DFT results

Within DFT (r2SCAN), trigonal NiAuSb2 (P-3m1, #164) is found to have a mass density of 10.18 g/cc, an energy above the lowest-energy combination of other phases of 12 meV atom⁻¹, a cohesive energy E_c of 3.43 eV/atom and a DOS(E_F) of 0.40 per eV per atom.

Within r²SCAN+rVV10, monoclinic CsCuCdI6 (P2, #3) is found to have a mass density of 4.68 g/cc, an energy above the lowest-energy combination of other phases of 77 meV atom⁻¹ and a cohesive energy E_c of 2.30 eV/atom.

monoclinic RhReAs2Te2 (P21, #4) was studied in r²SCAN+rVV10, where its mass density equals 9.49 g/cc, its cohesive energy E_c equals 4.49 eV/atom and its DOS(E_F) equals 0.16 per eV per atom.

Within DFT (r2SCAN), tetragonal PbS (I4/m, #87) is found to have a mass density of 6.90 g/cc and a cohesive energy E_c of 3.52 eV/atom. When PbS (Fm-3m) is measured, the density is 7.57 g/cm³ (295.55 K, synthetic) and the cohesive energy is 570 kJ/mol (heats of formation).